DFT (PBEsol) gives a CeGe₂Ir₂(100) slab (P4/nmm, No. 129) (t_film = 8.4 Å) a WF of 4.3 eV.